DFT results

With SevenNet-l3i5 (machine-learned potential), we obtain for Pb4Se3Te (Cmmm) a formation energy of -0.52 eV per atom.